compound  system  functional  remark  result
the reaction CH3C(CH3)C(CH3)CH3* → CH3C(CH2)C(CH3)CH3* + H* on Al-terminated RuAl(100)  -  optB88-vdW//rev-vdW-DF2  not checked against measurements  reaction energy relative to isolated adsorbed species, without coadsorbate interactions -0.37 eV
the reaction CH3C(CH)O* → CH3C(C)O* + H* on Ru(10-15)  -  optB88-vdW//rev-vdW-DF2  not checked against measurements  reaction energy relative to isolated adsorbed species, without coadsorbate interactions -0.74 eV
Cu2O(100) with 5.6 bridging OH per nm² (a model of copper's native oxide)  reaction O-[C4H12NSi]* + Hf(NMe2)4 → O-Hf(NMe2)3* + [C4H12NSi]NMe2 (Hf(NMe2)4 = tetrakis(dimethylamido)hafnium) at a full inhibitor layer of bis(dimethylamino)dimethylsilane (bound by SiMe2(NMe2)2 + H* → SiC4H12N* + C2H7N; 1.4 per nm²), 1.43 nm² cell  r²SCAN+rVV10  not checked against measurements; other bonds change too  E(adsorbed products) − E(separated reactants) -0.26 eV; overall reaction energy, separated reactants to separated products -0.52 eV
amorphous SiO2 with 4.1 OH/nm²  reaction [CHO2]* + HfCp(NMe2)3 → NMe2* + [CHO2]Hf(C5H5)(NMe2)2 (HfCp(NMe2)3 = (cyclopentadienyl)tris(dimethylamido)hafnium) at a full inhibitor layer of HCOOH (bound by HCOOH + OH* → CHO2* + H2O; 4.1 per nm²), less one molecule per cell,, A = 1.45 nm² per cell  HSE06-D3(BJ)//r²SCAN+rVV10  not checked against measurements; one patch of a glass that a learned potential made; the slab has a lower form  E(adsorbed products) − E(separated reactants) -0.67 eV
dissociation of adsorbed O2 into 2 adsorbed O atoms on Co/Si-terminated CoSi(100)  -  optB88-vdW//rev-vdW-DF2  not checked against measurements  reaction energy relative to isolated adsorbed species, without coadsorbate interactions -3.52 eV
formation of SiCl3* and an adsorbed chlorine atom from SiCl4* on silicon-terminated C49-type TiSi2(021) (Miller indices for a < c < b)  -  optB88-vdW//rev-vdW-DF2  not checked against measurements  reaction energy relative to isolated adsorbed species, without coadsorbate interactions -1.15 eV
Si(100)-(2×1), with one H on each dimer atom  etch step (*Si)2SiF2 + F(g) → (*Si)SiF3 + *Si• (F• breaking the Si-Si back bond; once the site has reacted with 1 HF), 1.18 nm² cell  RPBE//r²SCAN+rVV10  not checked against measurements; the path was followed in a higher electronic state  ΔE_rxn (separated reactants → product) -3.67 eV
otherwise H-covered Ge(110)  reaction Br* + H* → HBr(g) (recombinative desorption) at two bonded surface atoms (Ge-Br and Sn-H), 1.36 nm² cell  HSE06-D3(BJ)//r²SCAN+rVV10 with a ωB97M-V cluster correction  not checked against measurements  ΔE to the non-interacting products (reaction energy) 1.99 eV; energy of reaction to the adsorbed products (desorption not included) 1.62 eV; desorption energy of the gas-phase product 0.37 eV